Formula, Space group, Case, Method, Remark, Result
Co4Ni5, I4/mmm, -, PBEsol+DMFT, -, calculated band gap 0.00 eV
Mn2Ga2Si(10-10) slab, P-3m1, t_film = 10.4 Å, rMS-RPBEl, doubtful: it includes the strain energy of another functional's geometry, E_surf 1.52 J m-2